Simulation summary

Within vdW-DF-cx, ZrCl4 (P2/c, monoclinic) (remark: doubtful) is found to have an effective mass of electrons of 2.90 m_0.
NbTaY2O8 (P-1, triclinic) (2 + 2 superlattice) was studied in DFT (PBEsol), where its effective mass of electrons equals 4.41 m_0.
YLaBr6 (P-6, hexagonal) was studied in DFT (PBEsol) (remark: doubtful), where its effective mass of electrons equals 1.47 m_0.
InScB2N4 (P3m1, trigonal) (1 + 1 superlattice) was studied in SCAN, where its effective mass of electrons equals 0.37 m_0.
PdBrCl (Cc, monoclinic) (1 + 1 superlattice) was studied in rev-vdW-DF2, where its effective mass of electrons equals 0.65 m_0.
chalcopyrite AgAlSe2 (I-42d) was studied in DFT (PBE), where its effective mass of electrons equals 0.13 m_0.
NbScO4 (Cmmm, orthorhombic) was studied in DFT (r2SCAN), where its effective mass of electrons equals 0.89 m_0.
Within GLLB-SC, AlGaAsP (Pm, monoclinic) (1 + 1 superlattice) is found to have an effective mass of electrons of 0.14 m_0.
Within DFT (PBEsol), BaSrTi2O6 (Pmma) (2 + 2 superlattice) is found to have an effective mass of electrons of 0.56 m_0.
Within DFT (PBEsol), CdMgSeS (I212121, orthorhombic) (1 + 1 superlattice) is found to have an effective mass of electrons of 0.17 m_0.
Within DFT (PBE), Y2Ca2RbCsTe6 (C2/m, monoclinic) (2 + 2 superlattice) is found to have an effective mass of electrons of 0.84 m_0.
Within revTPSS, LiSbSe2 (Pmmn, orthorhombic) (remark: doubtful: the gap is so narrow that the bands may be inverted) is found to have an effective mass of electrons of 0.05 m_0.
Within DFT (PBE), Al2SbAs (P-4m2, tetragonal) (1 + 1 superlattice) is found to have an effective mass of electrons of 0.11 m_0.
SrSeO3 (P21/m, monoclinic) was studied in DFT (PBEsol) (remark: doubtful), where its effective mass of electrons equals 1.21 m_0.
Within revPBE, ScInN2 (P3m1) (2 + 2 superlattice) is found to have an effective mass of electrons of 0.21 m_0.
Within DFT (r2SCAN), Mn2SrBaO6 (P-6m2, hexagonal) (1 + 1 superlattice) is found to have an effective mass of electrons of 0.95 m_0.
SnCsClIBr (P4/mmm, tetragonal) (1 + 1 superlattice) was studied in MS2 (remark: doubtful: the gap is so narrow that the bands may be inverted), where its effective mass of electrons equals 0.07 m_0.
Au3RbPBr (P3m1, trigonal) was studied in AM05 (remark: doubtful: the gap is so narrow that the bands may be inverted), where its effective mass of electrons equals 0.16 m_0.
Within DFT (PBEsol), RbCsO2 (Pmmn, orthorhombic) (3 + 3 superlattice) is found to have an effective mass of electrons of 0.63 m_0.
Within LAK, SnCsP (P63mc, hexagonal) is found to have an effective mass of electrons of 0.18 m_0.
SiGeN2O (Cm, monoclinic) (1 + 1 superlattice) was studied in DFT (PBEsol), where its effective mass of electrons equals 0.55 m_0.
Within DFT (LDA), AlInPAs (R3m) is found to have an effective mass of electrons of 0.08 m_0.
Within DFT (r2SCAN), Hg2Cd2S3Se (Amm2, orthorhombic) (1 + 1 superlattice) is found to have an effective mass of electrons of 0.05 m_0.
As measured, AlAs (F-43m) has an electron mass of 0.35 m_e (density-of-states, approximate). Within RPBE+D3(BJ), B3 AlAs is found to have an effective mass of electrons of 0.43 m_0.
When TiBaO3 (P4mm) is measured, the electron mass is 6.5 m_e (n-type). cubic TiBaO3 (Pm-3m, cubic) was studied in GLLB-SC, where its effective mass of electrons equals 0.77 m_0.
Zn2Cd2Se2TeS (P3m1, trigonal) (1 + 1 superlattice) was studied in DFT (PBE), where its effective mass of electrons equals 0.09 m_0.
Sc2TaNbO8 (Cmmm) (1 + 1 superlattice) was studied in DFT (PBE) (remark: doubtful), where its effective mass of electrons equals 0.96 m_0.
Mg3AsP (P-42m, tetragonal) (2 + 2 superlattice) was studied in DFT (PBE), where its effective mass of electrons equals 0.12 m_0.
Within DFT (PBE), TiSiO4 (Cmmm) is found to have an effective mass of electrons of 0.83 m_0.
Within optB88-vdW, SiGeTeS3 (P2, monoclinic) (2 + 2 superlattice) is found to have an effective mass of electrons of 0.79 m_0.
AgNaO (P-42m, tetragonal) (2 + 2 superlattice) was studied in DFT (r2SCAN), where its effective mass of electrons equals 0.46 m_0.
TiHfSi2O8 (Cmmm, orthorhombic) (2 + 2 superlattice) was studied in AM05, where its effective mass of electrons equals 0.84 m_0.